pair of C11b MoSi₂(110) leads with 7.1 × 10¹⁴ atoms cm⁻² of H between them, layers listed bottom to top, close-packed directions aligned
functional: r²SCAN
remark: an idealized interface; a lower structure may exist
Bader net charge per nm² of interface, H: -2.7 e/nm²